Within mTASK, rhombohedral TlPbI3 (R-3, No. 148) is found to have an orientationally averaged effective hole mass (harmonic average) of 0.534 m₀.
Within HLE17, Cs2ZnTiTe4 (I-42m) (remark: doubtful) is found to have an orientationally averaged effective hole mass (harmonic average) of 2.222 m₀.
tetragonal ScAl2N3 (I-4m2, No. 119) was studied in mTASK, where its orientationally averaged effective hole mass (harmonic average) equals 1.721 m₀.
Ba2SrCl6 (P-62m) was studied in AM05, where its orientationally averaged effective hole mass (harmonic average) equals 1.242 m₀.
Within TASK, trigonal Cd2HgS2Te (P3m1, No. 156) (remark: doubtful: the gap is so narrow that the bands may be inverted) is found to have an orientationally averaged effective hole mass (harmonic average) of 0.215 m₀.
Within PBEsol+SOC, cubic LuSeCl (F-43m, No. 216) is found to have an orientationally averaged effective hole mass (harmonic average) of 0.595 m₀.
orthorhombic ZnCd4S2Se3 (Imm2, No. 44) was studied in DFT-r2SCAN, where its orientationally averaged effective hole mass (harmonic average) equals 0.299 m₀.
Within DFT-r2SCAN, monoclinic Sc2InAlN4 (Cm, No. 8) is found to have an orientationally averaged effective hole mass (harmonic average) of 0.571 m₀.
Within DFT-r2SCAN, monoclinic ScInAu2O6 (P2/m, No. 10) (remark: doubtful) is found to have an orientationally averaged effective hole mass (harmonic average) of 2.951 m₀.
Within mTASK, cubic LiHfIrGe (F-43m, No. 216) is found to have an orientationally averaged effective hole mass (harmonic average) of 0.592 m₀.
tetragonal Al4P2AsSb (I-42m, No. 121) was studied in DFT-PBEsol, where its orientationally averaged effective hole mass (harmonic average) equals 0.266 m₀, its GH equals 38.96 GPa, its Hill Young's modulus EH equals 99.23 GPa, its elastic stiffness constant C11 equals 109.1 GPa and its elastic stiffness constant C12 equals 55.44 GPa.
tetragonal Na2CdPbO4 (I-42m, No. 121) was studied in DFT-r2SCAN (remark: doubtful), where its orientationally averaged effective hole mass (harmonic average) equals 1.126 m₀.
Within DFT-r2SCAN, Cs2NaLiS2 (P-4m2) is found to have an orientationally averaged effective hole mass (harmonic average) of 1.336 m₀.
Within MGGAC, monoclinic MgSnPAs (Cc, No. 9) is found to have an orientationally averaged effective hole mass (harmonic average) of 0.354 m₀.
Within DFT-r2SCAN, orthorhombic K5ClI4 (Immm, No. 71) is found to have an orientationally averaged effective hole mass (harmonic average) of 1.311 m₀.
trigonal KRhTe2 (P-3m1, No. 164) was studied in SCAN+rVV10, where its orientationally averaged effective hole mass (harmonic average) equals 0.543 m₀.